Calculated properties

1. MgGa2SnO6 (P-3m1, trigonal), neutral missing Sn atom, relative to the pure elements, supercell of 40 atoms: HSE06 (remark: doubtful: it includes the strain energy of another functional's geometry) defect formation enthalpy ΔH_f 11.23 eV
2. tetragonal tungstic oxide (P4/ncc, tetragonal), Rh at the W position, 1-in-8 replacement: WC (remark: doubtful: the moment doesn't fit the electron count, so bands are partly filled on this k-mesh) total magnetization of the cell 2.778 Bohr magnetons, max. atomic spin moment m_s 1.002 Bohr magnetons
3. Ca2CuGe2 (C2/m, monoclinic): PBEsol minimum distance between any two atoms 2.480 Å
4. lead monoselenide (P6_3/mmc, hexagonal), (10-10) slab, 3.6 Å slab: PBEsol γ_surf 0.48 J m⁻²
5. purple plague (gold dialuminide), Ta at the Al position, 1-in-32 replacement: HSE06 (remark: doubtful) electronic density of states near the Fermi level (within about 0.4 eV) 0.293 states/eV per atom
6. magnesium orthogermanate (Fd-3m, cubic), C at the O position, 1-in-32 replacement: HSE06 a-axis lattice constant 8.279 Å, ⟨d_NN⟩ at the dopant site 1.882 Å, relative change in volume per atom 1.140 %
7. AuAsTe4 (C2/m): PET-OMat-S (machine-learned potential) G_H 20.63 GPa, E_VRH 47.65 GPa, Poisson's ratio from the Hill-averaged bulk and shear moduli 0.155, longitudinal wave speed c_L in a polycrystal 2.549 km s⁻¹, transverse sound velocity v_t of the polycrystalline aggregate 1.629 km s⁻¹, Debye temperature from elastic constants 175.8 K
8. TaCu2Al (P4/mmm, tetragonal), neutral missing Al atom, 32-site supercell: SOGGA11 electronic density of states near the Fermi level (within about 0.4 eV) 0.555 states/eV per atom
9. La2Pt4PdGa3 (C222), Ge substituting for Ga (8-fold site), 1 in 9: r²SCAN (remark: doubtful: the cells may differ in a second way, such as a distortion that only some of them made, so their differences needn't come from the stated change) a-axis lattice constant 5.740 Å, length of lattice vector b 6.384 Å, unit-cell edge length c 10.65 Å, ⟨d_NN⟩ (dopant site, 8-fold coordination) 2.842 Å, relative change in volume per atom 0.477 %
10. YbPtGe (Pnma, orthorhombic), (001) slab, 11.2 Å slab: TM (remark: doubtful: it includes the strain energy of another functional's geometry) γ_surf 1.58 J m⁻²
11. Mo3Si4 (I4/mmm, tetragonal), neutral Mo-on-Si antisite defect (10-fold site), supercell size: 35 atoms, chemical potential limit: Mo-rich: PET-OMat-S (machine-learned potential) defect formation enthalpy ΔH_f 1.64 eV
12. Sc2PdAg (P4/mmm, tetragonal), (110) slab, 14.1 Å slab: LDA (remark: doubtful: it includes the strain energy of another functional's geometry) γ_surf 1.33 J m⁻²
13. Cs2PdH2 (Pnnm, orthorhombic), neutral missing Pd atom, 30-site supercell: r²SCAN average nearest-neighbor outward relaxation at the defect site 0.244 Å, maximum host-atom displacement 0.270 Å
14. Ba2IrAgN (P4/mmm, tetragonal), B at the N position, 1-in-6 replacement: r²SCAN a-axis lattice constant 5.812 Å, unit-cell edge length c 3.828 Å, ⟨d_NN⟩ (dopant site, 2-fold coordination) 1.975 Å, relative change in volume per atom 1.698 %
15. VPt4Pd2 (C2/m, monoclinic): rev-vdW-DF2 electronic density of states near the Fermi level (within about 0.2 eV) 1.005 states/eV per atom
16. Ce5Fe2B6 (R-3m, rhombohedral): r²SCAN electronic density of states near the Fermi level (within about 0.4 eV) 0.985 states/eV per atom